First-principles data

nitrogen on the oxygen site with added hydrogen near the interface of a-Al2O3 on a-InGa3Zn2O8, depth in a-InGa3Zn2O8 = 6.3 Å, relative to interface 1
functional: DFT-r2SCAN
remark: one site in one model; includes a wider rearrangement of the stack; an unsure charge correction; not checked against measurements
H binding energy relative to interstitial H 5.5 Å into a-InGa3Zn2O8, positive if bound, E_F at the CBM of a-InGa3Zn2O8: 0.06 eV